Computed values

HF in the presence of trifluoroacetic acid (TFA) at 230 °C and 1000 Pa; B3LYP-D3(BJ) (remark: the pressure is the additive's, beside 1,000 Pa of HF); energy of the additive-mediated transition state on the oxide surface 0.26 eV